Simulation summary

* cubic NaBi₂Sb₃O₁₁ (space group Pn-3, cubic): hybrid DFT (HSE06) calculated smallest valence-to-conduction band separation at the same k-point 4.30 eV, calculated E_gap with SO coupling 4.14 eV
* hexagonal Al₃BS₆ (space group P6₃, hexagonal): r2SCAN, quasi-harmonic to first order mean linear thermal expansion coefficient at 300 K from r2SCAN 6.1 10⁻⁶/K, r2SCAN average linear TEC in the range 300–1000 K 7.1 10⁻⁶/K, thermodynamic Gruneisen parameter γ_th at T = 300 K from the r2SCAN meta-GGA 0.41, (∂P/∂T)_V at 300 K (r2SCAN) 0.58 MPa/K
* hexagonal KAuTe (space group P6₃/mmc, hexagonal): hybrid DFT (HSE06) calculated VBM–CBM gap 0.00 eV
* tetragonal ZnAl₄ (space group I4/m, tetragonal), spin-orbit: if heavy: isotropic Eliashberg theory in r2SCAN isotropic Eliashberg T_c 0.7 K
* Sr3Ta2O8 (space group C2/c): DFT (r2SCAN) K_0 95 GPa
* orthorhombic V₂Be₅B₄ (space group Fmmm, orthorhombic): DFT (PBEsol) ρ 3.57 g/cm³, decomposition energy (negative if stable) 261 meV atom⁻¹, DOS at E_F 0.35 per eV per atom
* monoclinic Bi₂Sn₃Te₆ (space group C2/m, monoclinic), (10-1) facet: r2SCAN+rVV10 valence band maximum below the vacuum level 4.64 eV
* tetragonal Zr₂Ni₂InBi (space group I-42d, tetragonal), temperature: 900, bands: hse06, doping: 19: Boltzmann transport with scattering in proportion to the density of states (r2SCAN's bands fitted to HSE06's, with spin-orbit coupling) thermopower at n = 10¹⁹ cm⁻³ and T = 900 K with a scattering rate proportional to the density of states -304 uV/K, Seebeck coefficient at 900 K and a hole concentration of 10¹⁹ cm⁻³ (scattering rate proportional to the DOS) -200 uV/K
* orthorhombic Cd₂ZnSe₃ (space group Imm2, orthorhombic): r2SCAN+rVV10 shear modulus of elasticity 18 GPa, Young's modulus of elasticity 50 GPa
* MgTe (space group Fm-3m), (100) surface: r2SCAN+rVV10 valence band maximum below the vacuum level 5.17 eV
* monoclinic In₄Se₅ (space group C2, monoclinic), temperature: 600, bands: hse06, carriers: electrons, doping: 19: derived from AMSET without the carriers' screening of phonons (r2SCAN's bands fitted to HSE06's, with spin-orbit coupling), and from the phonons' Boltzmann equation (r2SCAN+rVV10) ZT_max (n-type, T = 600 K, κ_ph scaled from 300 K) 0.65
* tetragonal HgIn₂Te₄ (space group P-42c, tetragonal): r2SCAN+rVV10 calculated VBM–CBM gap 1.09 eV [expt.: HgIn2Te4 (defect chalcopyrite (uncertain), I-4): band gap 0.86 eV (298 K)]
* rhombohedral AlW(BO₃)₂ (space group R-3, rhombohedral): r2SCAN+U atomic volume 9.0 Å³ per atom
* Zr2NbC3 (space group P63/mmc), (10-12) surface: DFT (r2SCAN) surface formation energy 2.47 J/m2
* Na8CaPdSc4O12 (space group P-1): the Bethe-Salpeter equation (on r2SCAN's bands) S_1 exciton binding energy (BSE) 2.560 eV, ΔE_ST 447.9 meV, energy of the first non-dark singlet exciton relative to the lowest singlet 1556 meV, energy offset ΔE of the lowest optically bright exciton from the lowest singlet state 2469 meV
* orthorhombic Ag₂HgCl₄ (space group Cmmm, orthorhombic), (221) facet: r2SCAN+rVV10 surface formation energy 0.33 J/m2
* orthorhombic Sr₂Fe₂O₅ (space group Pbam, orthorhombic): DFT (r2SCAN) net magnetization 0.00 Bohr magnetons per atom
* tetragonal YAg₂Zn₂GaTe₂O₁₂ (space group I4₁/acd, tetragonal): DFT (r2SCAN) K_0 123 GPa
* orthorhombic BeSiN₂ (space group Pmc2₁, orthorhombic): TASK calculated VBM–CBM gap 6.48 eV
* YScO3 (space group P63cm): DFT (r2SCAN) atomic volume 13.4 Å³ per atom
* tetragonal Cs₂Tl₂PdSn₂Te₉ (space group P4₂/mcm, tetragonal): r2SCAN+rVV10 shear modulus of elasticity 14 GPa, Young's modulus of elasticity 34 GPa
* monoclinic NaSrCaGeN₃ (space group C2/m, monoclinic): a learned potential, on slabs that it relaxed and DFT didn't average surface energy of the equilibrium crystal shape from slabs relaxed with a machine-learned potential rather than DFT 1.02 J/m2, area fraction of the dominant facet family in the Wulff shape (MLIP-relaxed slabs, no DFT relaxation) 25 %, equilibrium crystal shape (ECS) flatness (slabs relaxed by ML potential, not DFT) 1.07, Wulff shape elongation (MLIP-relaxed slabs, no DFT relaxation) 1.14, Wulff particle sphericity Ψ (surface slabs relaxed by a machine-learning force field, not DFT) 0.94
* tetragonal Ti₄VN₅ (space group I4/m, tetragonal): DFT (r2SCAN) E_f -1.83 eV/atom
* triclinic Sc₁₂Ti₅N₁₈ (space group P-1, triclinic), double counting: following, bands: r2scan, kelvin: 600, wavelength: 5000: r2SCAN+DMFT at 600 K with no U on the anions energy gap of the paramagnetic phase in the DMFT optical-response calculation 0.0 eV, 5000 nm optical reflectivity within DMFT 92 %, DMFT absorption coefficient at 5000 nm 29.4 per μm, optical spectral weight ratio SW_DMFT/SW_band (0.5 eV cutoff) 101 %, solar absorptance α_s of a planar surface (DMFT) 69 %, light transmittance τ_v (metal film, thickness 10 nm, DMFT) 62 %
* Ni3TeO6 (space group R3): r2SCANh (remark: the magnetic order is undecided) net magnetization 0.00 Bohr magnetons per atom
* zinc-blende GeSi (space group F-43m, cubic), temperature: 300: Boltzmann equation in r2SCAN lattice thermal conductivity (κ_xx + κ_yy + κ_zz)/3 at 300 K in r2SCAN 136.6 W/m-K, smallest principal value of the lattice thermal conductivity tensor at 300 K from the Boltzmann transport equation with r²SCAN 136.61 W/m-K, κ_L anisotropy (max/min) at 300 K from the r²SCAN phonon BTE 1.00, r2SCAN Boltzmann-equation mean phonon linewidth relative to frequency at 300 K 0.16 %, coherence fraction κ_C/(κ_P + κ_C) at 300 K from r2SCAN BTE calculations 0.23 %
* Pd4CuH2 (space group I4/m): DFT (r2SCAN) E_f -0.06 eV/atom
* AlMoO3 (space group R3c), temperature: 300, grain: 20, mass of: Al, mass: 96.0: Boltzmann equation in PET-OMat, on a structure that the potential relaxed and DFT didn't, with Al's mass set to 96 mean phonon thermal conductivity at 300 K from ML-potential Boltzmann transport with mass substitution on one element 10.74 W/m-K, lattice thermal conductivity along the most conductive direction at 300 K from the Boltzmann transport equation (machine-learned potential, atomic mass of one element changed) 11.22 W/m-K, lattice thermal conductivity along the least conductive direction at 300 K (BTE, machine-learned potential, atomic mass of one element changed) 10.49 W/m-K, κ_L,max/κ_L,min at 300 K with the mass of one element altered (MLIP, BTE) 1.07, MLIP-BTE mean phonon thermal conductivity κ_ph at 300 K with no isotopic disorder and the atomic mass of one element replaced 10.86 W/m-K, mean relative phonon linewidth at 300 K (BTE, machine-learning potential, one element's mass changed) 1.69 %
* GaBCH3F3 (space group P-3m1), gap: G0W0: G0W0 from r2SCAN calculated lowest direct QP bandgap (G0W0, before subtracting the exciton binding energy) 8.63 eV
* orthorhombic InSi₂P (space group Pnnm, orthorhombic): r2SCAN+rVV10 atomic volume 22.5 Å³ per atom
* tetragonal ZrNb₉ (space group P4/m, tetragonal), (101) facet: DFT (r2SCAN) electron work function 3.70 eV
* cubic YB₁₂ (space group Fm-3m, cubic), (211) facet: DFT (r2SCAN) surface formation energy 2.94 J/m2